Computed values

Calculations on the (0 6 1) surface of PdYSi₂ (space group Cmcm) with r²SCAN+rVV10 yield a specific surface energy of 1.39 J/m^2.
With r2SCAN, we obtain for the (01-11) surface of Co2PtAl3 (space group P-3m1) a specific surface energy of 2.12 J/m^2.
With r2SCAN, we obtain for the (301) surface of beta-Sn (space group I41/amd) (remark: perhaps lowered by a distortion) a specific surface energy of 0.49 J/m^2. Experiment gives Sn (I41/amd) a mean surface energy of 0.68 J/m² (solid at melting point).
With r2SCAN, we obtain for the (213̄0) surface of Al₅ZnAs₆ (space group P31m) a specific surface energy of 0.75 J/m^2.
Calculations on the (213̄0) surface of AlSb (space group P6₃mc) with r2SCAN yield a specific surface energy of 0.66 J/m^2.
With r2SCAN, we obtain for the (0 1 1) surface of FePr₂LiO₆ (space group P2₁/c) a specific surface energy of 1.14 J/m^2.
Calculations on the (101̄4) surface of SnHfAl₁₅La₁₅O₄₈ (space group R3) with r2SCAN yield a specific surface energy of 1.50 J/m^2.
Calculations on the (1 0 1) surface of orthorhombic CeBaO₃ (space group Pnma) with r2SCAN yield a specific surface energy of 0.83 J/m^2.
Calculations on the (11-21) surface of TlEu6Ag3Te14 (space group P63/mcm) with r²SCAN+rVV10 (remark: may be polar) yield a specific surface energy of 0.55 J/m^2.
With r2SCAN, we obtain for the (11-2) surface of Sr3UO6 (space group P21/c) a specific surface energy of 1.05 J/m^2.
Calculations on the (110) surface of C15 ZrCr2 (space group Fd-3m) (no spin) with PBEsol yield a specific surface energy of 2.93 J/m^2.
With r2SCAN, we obtain for the (110) surface of TaMo3 (space group Immm) a specific surface energy of 3.24 J/m^2.
Calculations on the (112̄3) surface of InCd₆Sb₄I₃ (space group R3) with r²SCAN+rVV10 (remark: may be polar) yield a specific surface energy of 0.46 J/m^2.
With r²SCAN+rVV10, we obtain for the (100) surface of Ag3Ge2Si3P6 (space group I-43m) (remark: may be polar) a specific surface energy of 1.18 J/m^2.
Calculations on the (1 0 0) surface of TaKSb₂O₆ (space group Pa3̄) with r2SCAN yield a specific surface energy of 0.60 J/m^2.
With r2SCAN, we obtain for the (1 0 0) surface of Zn₄CdRb₂As₄ (space group Cmcm) a specific surface energy of 0.37 J/m^2.